When Ga on the In site in Mo6InAs (#200) (1 in 4) is calculated with PBEsol, the mean density of states in a window of roughly ±0.4 eV centred on E_F is 0.518 states/eV per atom.